RPBE on rescaled r2SCAN geometries gives a free-standing 0.81 nm diameter [111] nanowire of IrAl (Pm-3m) (20 atoms per repeat, as Al10Ir10) (remark: not checked against measurements) an energy per atom relative to the bulk crystal at 0 K of 0.930 eV atom⁻¹ and an energy relative to bulk, normalised to the nominal surface area (T = 0 K) of 2.20 J m-2.